We ran HSE06 hybrid DFT on MgLa2O4 (#64) and found that its ε∞ is 4.19, its refraction index is 2.05, its birefringence is 0.100, its normal-incidence reflectivity from ε∞ is 0.118 and its electronic polarizability volume is 11.8 Å³ per formula unit.

We ran r2SCAN meta-GGA on ScPtZn (Cmcm) and found that its root-mean-square displacement of Sc along one axis at 298 K is 0.078 Å, its root-mean-square displacement of Pt along one axis at 298 K is 0.076 Å and its root-mean-square displacement of Zn along one axis at 298 K is 0.092 Å.

When EuIr4In2Ge4 (I-42m) (at 600 K) is calculated with r2SCAN meta-GGA, the 50% thermal conductivity accumulation frequency at 100 nm grain size is 49 cm⁻¹ and the 90% thermal conductivity accumulation frequency at 100 nm grain size is 111 cm⁻¹.

We ran r²SCAN+rVV10 and HSE06 on C14H24FeKN8 (I4/m) and found that its position of the strongest infrared absorption band is 2140 cm⁻¹, its absolute infrared intensity of the most intense band is 516 km/mol, its ΣI_IR is 2549 km/mol and its ωLO,max is 3196 cm⁻¹.